DFT results

We ran HSE06 on Fe on a lattice site in diamond (C) (total magnetic moment 0 μB for q = 0 and 1 μB for q = -1) (remark: such values missed their lab check) and found that its Franck–Condon relaxation energy in charge state 0 after a vertical transition from charge state -1 is 0.24 eV, its Huang-Rhys parameter for charge state 0, from the relaxed geometry of charge state -1 is 4.5, its effective phonon energy ħΩ in charge state 0, along the 0/-1 configuration coordinate is 52 meV, its Franck–Condon relaxation energy in charge state -1 after a vertical transition from charge state 0 is 0.25 eV, its Huang-Rhys parameter for charge state -1, from the relaxed geometry of charge state 0 is 4.6 and its effective phonon energy ħΩ in charge state -1, along the 0/-1 configuration coordinate is 54 meV.
When Ga on a lattice site in Si is calculated with HSE06 (remark: a further charge may be stable; not checked against measurements), the q_max (stable charge states) is 0.00 e and the minimum stable charge state is -1 e.
We ran PBEsol on α′-InAg₃ [Pm3̄m, cubic] (DFT-r2SCAN optimised crystal structure) and found that its ρ₀λ product (constant mean free path approximation) is 9.14 ×10⁻¹⁶ Ω m².
When a free-standing (011) slab of antipolar orthorhombic (Pbca) ZrO₂ with 7 cation layers (indexed with a = 10.1 Å, b = 5.3 Å, c = 5.1 Å, no adsorbates) is calculated with r2SCAN+rVV10 (remark: not checked against measurements), the surface energy (mean of both faces) is 1.9 J m⁻², the ΔE_tot w.r.t. the bulk P21/c phase is 659.3 meV per cation, the energy of the parent bulk crystal relative to the bulk monoclinic (P21/c) phase is 21.0 meV per cation and the vacuum-level difference ΔE_vac between the two sides (absolute value) is 0.00 eV.
We ran ωB97M-V/SMD//B3LYP-D4 with no outer waters on [Ce(HO₂)₃(H₂O)₃](aq) (roughly tricapped trigonal prismatic, doublet, ligand bound by 3 O and 3 OH, protonated at coordinated O ×3; ligand, in any protonation state: peroxide) and found that its IAO charge on Ce is 1.24 e, its avg. IAO charge on a bound HO₂ ligand is -0.55 e, its IAO group charge averaged over the water ligands is 0.14 e, its IAO charge on the most positive H is 0.425 e and its spin population ρs(Ce) is 1.02.
When the aqueous wet-etch step in which water, with help from HF, breaks the Si-F bond of the fluorinated SiO₂ model cluster Si(OSiH₃)₂(OH)-F (associative pathway, 3 additional explicit waters, etchant concentration 1 mol/L) is calculated with LC-ωPBE-D3(BJ)/SMD//B3LYP-D4 (remark: this method missed its lab check; in ωB97M-V/SMD it lies below a neighboring minimum, so is no barrier from that side), the relative Gibbs energy of TS2 (hydrogen transfer, 25 °C, separated reactants as zero) is 57.0 kJ/mol.
When the reaction Co(acac)3* + H* → Co(acac)2* + Hacac* on Al/Co-terminated CoAl(110) (Hacac: acetylacetone (enol), acac: acetylacetonate) is calculated with harmonic transition-state theory on rev-vdW-DF2 (remark: this method missed its lab check on barriers; a lower minimum lies just before the saddle; DFT didn't follow the whole path), the 200 °C forward rate constant per site at unit coverages, log10(k/s⁻¹) is -3.5, the 300 °C forward rate constant per site at unit coverages, log10(k/s⁻¹) is -0.6 and the 400 °C forward rate constant per site at unit coverages, log10(k/s⁻¹) is 1.5.
When an InP(110) slab with 2.0 HCl per nm² adsorbed on its originally bare surface (surface area of 1.47 nm² per cell) is calculated with r2SCAN+rVV10, the number of severed backbonds in the slab cell is 0.0.
We ran ωB97X-D3(BJ) on gaseous ZrHCl3 (name: trichlorohydridozirconium) and found that its ZPE correction is 0.270 eV, its ω_min (harmonic) is 95 cm⁻¹ and its highest vibrational frequency in the harmonic approximation is 1788 cm⁻¹.
When a Zn atom (bonded to 4 O at 1.97 to 2.04 Å) (the lower in coupling of 2 such) in amorphous indium-zinc oxide (1:2 In:Zn) (defect-free quenched configuration #2) is calculated with HSE06 on r2SCAN geometries (remark: such values missed their lab check; a learned potential made the glass), the ⁶⁷Zn quadrupolar coupling constant C_Q is -10.9 MHz.
When isolated Ru atom on free-standing monolayer 1H-MoS₂ containing a tilt grain boundary of misorientation angle 21.8° made of 5- and 7-membered rings with S-S homoelemental bonds is calculated with rev-vdW-DF2 on r2SCAN+rVV10 geometries (remark: not checked against measurements; a trap on the path costs more to leave; assumes that the spin changes freely; leaving the opening costs more), the through-sheet diffusion barrier from where the atom lands is 0.30 eV.
When dicarbonyl(methylcyclopentadienyl)(nitrosyl)molybdenum adsorbed on Mo(110) (clean surface) (A = 1.12 nm² per cell) is calculated with RPBE//r2SCAN+rVV10 (remark: not checked against measurements; the adsorbed molecule has a nearly broken bond), the molecular adsorption energy (negative if bound) is -3.45 eV.
When N incorporated on the P sublattice in cubic AlP (neutral, defect concentration 1 × 10²⁰ cm⁻³) is calculated with r2SCAN + T-matrix and Boltzmann transport (remark: this method missed its lab check), the kL (T = 300 K, boundary scattering length 20 nm) is 11.4 W/m·K, the kL (T = 300 K, boundary scattering length 100 nm) is 24.9 W/m·K and the kL (T = 300 K, boundary scattering length 1000 nm) is 47.8 W/m·K.
We ran PBEsol on the perovskite modification of SrSnO₃ (biaxially strained (001) film, ε = +1%, Pnma structure, pseudocubic axes apc ≤ bpc) (remark: not checked against measurements) and found that its lattice parameter along the a axis is 4.085 angstrom, its unit-cell edge length b is 4.085 angstrom, its unit cell parameter c is 4.011 angstrom, its formula-unit volume is 66.92 Å³ and its ⟨B–X–B⟩ angle (B = octahedral cation, X = bridging anion) is 155.9 °.
We ran a collision-limit estimate on r2SCAN-D4//PBE0-D3(BJ) with Lindemann falloff on the gas-phase reaction Ir(EtCp)(chd) → Ir(chd) + EtCp (chd: 1,3-cyclohexadiene) (remark: not checked against measurements) and found that its log10 of the upper-bound first-order rate constant (s⁻¹) at 300 °C under 100 Pa of N₂ is -23.4.
When polar orthorhombic (Pca21) ZrO2 with Ge on 6.25% of the cation sites ((001) film at +1% biaxial strain, one quasi-random Zr30Ge2O64 cell) is calculated with r2SCAN+rVV10 (remark: not checked against measurements), the cell parameter a is 5.349 angstrom, the cell parameter b is 5.093 angstrom and the c lattice parameter is 5.040 angstrom.
We ran r2SCAN+rVV10 on the band of the torsion of NH2 bonded to Al (mixed with the wag of NH2 bonded to Al; the lower in wavenumber of 2 such; one mode per cell) on AlN(0001), with NH2 on three in four of the top Al atoms and NH3 on the rest (1.0 nm² cell) (remark: not checked against measurements; the slab has an unscreened polarization field) and found that its IR intensity per cell from the dynamic dipole normal to the surface is 14 km/mol.
When WF₆ on dehydrated amorphous SiO₂ with strained, exposed Si and 1.4 free OH/nm² (molecular adsorption, coverage 0.69 nm⁻²) is calculated with r2SCAN+rVV10 (remark: this method missed its lab check; one small patch, and a learned potential made the glass; the surface is metastable, as it has a lower form; at best metastable, as a reacted form is lower in r2SCAN+rVV10), the adsorption energy, defined as E(adsorbate/surface) − E(surface) − E(free adsorbate) is -0.53 eV.
When the migration of a lattice Al atom into a neighboring V_Al site in trigonal Al₃Pd₂ [P3̄m1, trigonal] (diffusion step of 2.86 Å between crystallographically equivalent Al sites, Wyckoff position 2d, displacement 0.33, 0.67, -0.29 in lattice coordinates) is calculated with PBEsol + a wind-force scattering model (remark: the same calculation in r2SCAN missed its lab check; its sign is often wrong in transition metals), the electron-wind coefficient K = Z*_wind ρ for current along the jump (negative for a push along the electron flow) is -121 μΩ·cm.
When BBr₃ + SiH₄ → BBr₂SiH₃ + HBr (silylation, gas phase) is calculated with ωB97X-D3(BJ), the B–Br interatomic distance for the bond that reacts in the first reactant is 1.89 angstrom, the Mayer bond order in reactant 1 of the B–Br bond involved in the reaction is 1.38, the q_Hirshfeld(B) in the first reactant is 0.09 e, the r(H-Si) for the reacting bond of reactant 2 is 1.48 angstrom and the H–Si Mayer bond order in the second reactant (reacting bond) is 0.96.
When an O atom (bonded to 2 In and 2 Zn; 3.38 Å from the defect) at interstitial H (charge -1; as H on metal; nearest metals Zn at 1.7 Å, Zn at 1.8 Å, Ga at 3.3 Å, In at 3.5 Å and In at 3.6 Å) in amorphous InGaZnO4 of low density (5.24 g/cm³) is calculated with r²SCAN (remark: not checked against measurements; a learned potential made the glass; usually not the lowest form at this charge; includes a lasting rearrangement of the glass; without the cell's charged background, about 0.2 eV higher per unit of positive charge; with the core hole its sign may differ), the O 1s XPS binding energy shift (initial-state approximation) referenced to the mean of all O sites in the defect-free film is 0.51 eV and the initial-state O 1s core-level shift (CLS) from the same atom's binding energy in the pristine structure is 0.63 eV.
We ran PBE0-D3(BJ)//ωB97X-D3(BJ) on the gas-phase dissociative electron attachment e⁻ + Ru(O2CH) → Ru⁻ + O2CH (remark: not checked against measurements; an atom's spin-orbit lowering may be too small) and found that its thermochemical threshold Eth(0 K) is 2.78 eV.
We ran r2SCAN+rVV10 on Hf₀.₅Zr₀.₅O₂ in the orthorhombic Pbcn structure with 3.12% Ti substitution on the cation sublattice (stress-free, Zr₁₆Hf₁₅TiO₆₄ SQS supercell, one configuration) (remark: not checked against measurements) and found that its ΔE vs. Pca2_1 is 78.3 meV per formula unit.
When Ta(HN(CH₃)₂)(NH₂)* → Ta(NH₂)* + HN(CH₃)₂* on the N-terminated ε-TaN(101̄1) surface is calculated with harmonic transition-state theory on optB88-vdW//rev-vdW-DF2 (remark: the same calculation in rev-vdW-DF2 missed its lab check on barriers; the barrier may be too low, as DFT didn't follow the whole path), the log₁₀ of the forward rate constant kf (s⁻¹) at 200 °C is 1.6, the log₁₀ of the forward rate constant kf (s⁻¹) at 300 °C is 3.6, the log₁₀ of the forward rate constant kf (s⁻¹) at 400 °C is 4.9 and the log10(k_rev/s⁻¹) at 300 °C, per site at unit coverages is 1.8.
When a single gas-phase pair of neutral Ne and Xe atoms (lowest state found, referenced to the free atoms) is calculated with scalar-relativistic Hartree-Fock (remark: the same calculation in r2SCAN missed its lab check on noble gases' repulsion below 80 eV), the E_int at R = 3 Å is 0.137 eV and the E_int at R = 3.25 Å is 0.058 eV.
When Si-N bond breaking by aqueous N(CH₃)₄⁺/OH⁻ etchant in the Si nitride model cluster Si(NH₂)₂F-NHSiH₃ (microsolvated by 3 additional H2O, c(preassociated etchant) = 1 mol/L, associative path) is calculated with ωB97M-V/C-PCM//B3LYP-D4 (remark: this method missed its lab check; the change with temperature is unreliable; probably overstates the barrier, as another protonated group would leave first; ωB97M-V's Si-N barriers are far below those from measured etch rates), the per-bond log10 TST rate (rate in s⁻¹) for 1 M preassociated etchant at T = 80 °C is 4.6.
When a (001)-oriented ferroelectric PbTiO₃ film (P4mm) sandwiched between short-circuited iridium-terminated IrAl(001) electrodes (17 cation layers, PbO-terminated, CsCl-type IrAl strained to match the film, abrupt interfaces, single domain, layers numbered from the interface the polarization points away from) is calculated with r2SCAN+rVV10 (remark: not checked against measurements; the electrode is strained by up to 8.3%), the out-of-plane polar shift between the cation and anion sublattices at cation layer 7 is 0.48 angstrom, the out-of-plane polar shift between the cation and anion sublattices at cation layer 8 is 0.34 angstrom, the out-of-plane polar shift between the cation and anion sublattices at cation layer 9 is 0.48 angstrom, the out-of-plane polar shift between the cation and anion sublattices at cation layer 10 is 0.34 angstrom, the out-of-plane polar shift between the cation and anion sublattices at cation layer 11 is 0.48 angstrom and the out-of-plane polar shift between the cation and anion sublattices at cation layer 12 is 0.34 angstrom.
We ran a collision-limit estimate on ωB97M(2)//PBE0-D3(BJ) on the gas-phase reaction InMe2(CH2Ph) → InMe2 + CH2Ph (remark: not checked against measurements) and found that its log₁₀ of the upper-bound high-pressure-limit rate coefficient in s⁻¹ at 200 °C is -5.5, its log₁₀ of the upper-bound high-pressure-limit rate coefficient in s⁻¹ at 300 °C is -1.1 and its log₁₀ of the upper-bound high-pressure-limit rate coefficient in s⁻¹ at 400 °C is 2.0.
When H atom transfer from adsorbed CH₃CH(CH₃)CH₃ to the Si-terminated (112) surface of tetragonal WSi₂, leaving CH₃C(CH₃)CH₃* is calculated with r2SCAN+rVV10//rev-vdW-DF2 (remark: not checked against measurements), the surface reaction energy ΔE, each adsorbate in its own cell is -1.01 eV.
When an N atom (bonded to 2 C and Si) of intact adsorbed SiH3(NiPr2) on bare Cu(111) slab (surface concentration Γ = 1.14 nm⁻²) is calculated with r2SCAN ΔSCF on r2SCAN+rVV10 geometries (remark: not checked against measurements; at best metastable, as a reacted form is lower), the vacuum-referenced N 1s BE shift (adsorbate-free substrate's work function added) from the gas-phase SiH₃(NiPr₂) value for N with bonds to 2 C and Si is -0.70 eV, the initial-state part of the N 1s shift (relative to N bonded to 2 C and Si in gaseous SiH3(NiPr2), after adding the adsorbate-free surface's work function) is 1.54 eV and the final-state (screening) part of the N 1s shift (relative to N bonded to 2 C and Si in gaseous SiH3(NiPr2), after adding the adsorbate-free surface's work function) is -2.24 eV.
We ran PBEsol on Au on Mg's site in MgO [Fm-3m] (charge -1) and found that its onsite force constant Φii of the gold atom along any direction is 6.0 eV/Å².
We ran optB88-vdW//r2SCAN+rVV10 on tetrakis(dimethylamido)hafnium adsorbed on a full inhibitor layer of C6H6 (bound by C6H6 → C6H6*; 2.5 per nm²) on Ru(0001) (clean surface) (A = 1.57 nm² per cell) (remark: not checked against measurements) and found that its molecular adsorption energy (negative if bound) is -0.95 eV.